ωB97X-D3(BJ) run on gaseous IrS2, name: iridium disulfide finished: Ir-S distance (center to ligand) = 2.042 Å, S-Ir-S angle = 122 degrees